When Rb₄IO₆ in R-3c is calculated with r2SCAN, the magnetisation is 0.052 T and the spin polarisation at Fermi level is -100 %.

When KSrPuCl₆ in P-31c is calculated with r²SCAN+rVV10, the magnetisation is 0.20 T.

We ran r²SCAN+U on Na₂TlMoF₆ in P2₁/c and found that its magnetisation is 0.22 T.

We ran r2SCAN on Fe₃Pd₄Cu₂ in C2/m and found that its magnetisation is 1.04 T and its spin polarisation at Fermi level is -48 %.

When In3VO6 in R-3 is calculated with r²SCAN+U, the magnetisation is 0.19 T.

When Ti4Fe in I4/m is calculated with r2SCAN, the magnetisation is 0.11 T and the spin polarisation at Fermi level is 0.0 %.

We ran r²SCAN+rVV10 on C₃₂H₂₄Cl₂Cu₂N₄O₆ in P-1 and found that its magnetisation is 0.033 T.

We ran r2SCAN on Co₂NiPd₆ in C2/m and found that its magnetisation is 0.66 T and its spin polarisation at Fermi level is -67 %.

When Sr₂V₃O₈ in C2/m is calculated with r²SCAN+U, the magnetisation is 0.21 T.

When LiHg₂CdF₈ in P-1 is calculated with r2SCAN, the magnetisation is 0.073 T and the spin polarisation at Fermi level is -100 %.

We ran r2SCAN on Pd₈Au in I4/mmm and found that its magnetisation is 0.21 T and its spin polarisation at Fermi level is -53 %.

When Tl₂NiInF₆ in Fm-3m is calculated with r²SCAN+U, the magnetisation is 0.074 T.

We ran r²SCAN+U on K2Cu(SeO4)2 in P-1 and found that its magnetisation is 0.050 T.

When La₈MgCo₂ in C2/m is calculated with r2SCAN, the magnetisation is 0.026 T and the spin polarisation at Fermi level is 0.0 %.

When Fe₄Pt in I4/m is calculated with r2SCAN, the magnetisation is 2.20 T and the spin polarisation at Fermi level is -55 %.

We ran r²SCAN+U on BaPbNiF₆ in P3 and found that its magnetisation is 0.18 T.

When Nb₅Cr₄Mn in P4/mmm is calculated with r2SCAN, the magnetisation is 0.23 T and the spin polarisation at Fermi level is -61 %.

When KCoVCl₆ in C2 is calculated with r²SCAN+U+rVV10, the magnetisation is 0.050 T.

When KPu(AsO₄)₂ in C2/m is calculated with r2SCAN, the magnetisation is 0.16 T.

When K₃Na₃FeCl₈ in C2/m is calculated with r²SCAN+U+rVV10, the magnetisation is 0.12 T.

When TiFe₂Co₃ in Cmmm is calculated with r2SCAN, the magnetisation is 1.70 T and the spin polarisation at Fermi level is 26 %.

When CuCr₃O₈ in C2/m is calculated with r²SCAN+U, the magnetisation is 0.24 T.

We ran r²SCAN+rVV10 on EuAg2Te2 in P-3m1 and found that its magnetisation is 0.58 T.

We ran r²SCAN+U+rVV10 on RbPuTiCl₆ in C2/c and found that its magnetisation is 0.29 T.